Simulation summary

1. tetragonal Y2Sc3Ga2N7 in No. 107: PBEsol enthalpy of formation -1.4 eV/atom
2. orthorhombic Mo3Co3Pt2 in No. 25: r²SCAN enthalpy of formation 0.0 eV/atom
3. orthorhombic W5CoRu5Pt in No. 44, using the Nb5CoRu5Pt cell parameters: LDA N(E) within ~0.4 eV of EF 1.044 states/eV per atom, spin polarization around the Fermi energy -3.68 %, maximum site-projected spin moment 0.826 Bohr magnetons
4. tetragonal HgSc2Zr in No. 123: SevenNet-l3i5 (machine-learned potential) bulk elastic modulus 55 GPa
5. tetragonal MgNa2SnSe4 in No. 82: PBEsol enthalpy of formation -0.9 eV/atom
6. triclinic C8H6N2O2Te4 in No. 2, (010) biaxial strain, ε = +1.5%: rVV10 N(E) within ~0.4 eV of EF 0.110 states/eV per atom, strain energy per atom 0.543 meV per atom, mean in-plane normal stress in the tension-positive convention 0.401 GPa
7. orthorhombic PtBr2I2 in No. 65: r2SCAN+D3(BJ) calculated smallest valence-to-conduction band gap at the same k-point 0.602 eV
8. monoclinic C8H4F2O2 in No. 15: DD-r2SCANH+SOC calculated VBM–CBM gap 6.5 eV
9. EuLiTeF in P4/nmm: r²SCAN mean atomic volume 22 Å^3/atom
10. tetragonal CsKSe in No. 129: PBEsol average electron effective mass 0.27 mₑ
11. monoclinic Ti5Rh in No. 12: MACE-MPA-0 (machine-learned potential) Hill shear modulus 45.13 GPa, Young's modulus (Voigt–Reuss–Hill average) 122.6 GPa, ν (Hill average) 0.358, vL (polycrystal) 5.928 km/s, aggregate shear-wave velocity VS 2.788 km/s, Debye temperature from elastic wave velocities 368.4 K
12. orthorhombic C2H6S2 in No. 19, sheared by +4.5% between the [100] and [010] axes: HSE06+D3(BJ) calculated VBM–CBM gap 5.3 eV
13. hexagonal Nb3SnO6 in No. 182: BEEF-vdW enthalpy of formation -2.2 eV/atom
14. tetragonal Ta3MoC4 in No. 139: r2SCAN+SOC enthalpy of formation -0.5 eV/atom
15. rhombohedral Mg2MoInO6 in No. 146, (0001) biaxial strain, ε = +1%: PBEsol mean atomic volume 11 Å^3/atom
16. tetragonal Pt12Ni2Ru in No. 87: SevenNet-0 (machine-learned potential) lowest zone-center optical phonon frequency (negative if imaginary) 56.30 cm^-1
17. rhombohedral Ga4B3Sb7 in No. 146: MACE-MPA-0 (machine-learned potential) (remark: without LO-TO splitting) highest-frequency Γ mode without LO–TO splitting 411 cm^-1
18. Ba2PtCu in P21/m: HSE06 mean atomic volume 32 Å^3/atom
19. trigonal WMo2S2Se2Te2 in No. 156, (0001) biaxial strain, ε = -3%: r2SCAN+D3(BJ) mean atomic volume 21 Å^3/atom
20. rhombohedral Co3Ni in No. 166: LDA (remark: doubtful: it includes the strain energy of another functional's geometry) enthalpy of formation 0.0 eV/atom
21. monoclinic Au3Pd7 in No. 12: PET-OMAD-S (machine-learned potential) bulk elastic modulus 177 GPa
22. CeReIn5 in P4/mmm: MACE-MPA-0 (machine-learned potential) mean atomic volume 24 Å^3/atom
23. monoclinic LiH4PCO3 in No. 14, ε = +2.4% along [010], all other strain components zero: r2SCAN+D3(BJ) strain energy per atom 0.734 meV per atom, stress along the uniaxial loading direction (positive for tension) 1.132 GPa
24. monoclinic Ti3Ni3PtBi4 in No. 8: HSE06 calculated smallest valence-to-conduction band gap at the same k-point 1.086 eV
25. monoclinic ordered Zr0.5Hf0.5S1.75Se0.25 in No. 8, at 8 gigapascals: HSE06 calculated VBM–CBM gap 0.6 eV
26. hexagonal Co6BSn2 in No. 189, using the Co6BGe2 cell parameters: vdW-DF-cx N(E) within ~0.2 eV of EF 1.096 states/eV per atom, spin polarization around the Fermi energy -40.11 %, maximum site-projected spin moment 0.814 Bohr magnetons
27. Li2MnCl4 in I-42m, spins parallel: MS0 magnetic moment 0.7 μ_B/atom
28. monoclinic Ca2MoRuO6 in No. 12: PET-OMat-S (machine-learned potential) (remark: doubtful: it relaxed to a cell whose proportions differ from the given one's by over 8%) lowest zone-center optical phonon frequency (negative if imaginary) -295.8 cm^-1
29. orthorhombic Sc6CoZn5 in No. 71: LDA N(E) within ~0.4 eV of EF 0.743 states/eV per atom
30. Co3PdNi4 in C2/m, +2% biaxial strain in the (100) plane: PBEsol magnetic moment 1.0 μ_B/atom
31. rhombohedral LuAlH6 in No. 166, at 8 gigapascals: optPBE-vdW mean atomic volume 7 Å^3/atom
32. B-ditantalum pentoxide in No. 15, +2% biaxial strain in (100), no Poisson relaxation: HSE06 average nearest-neighbor distance 1.890 Å, d_min(O–first shell) 1.828 Å, longest O–neighbour distance in the first coordination sphere 2.197 Å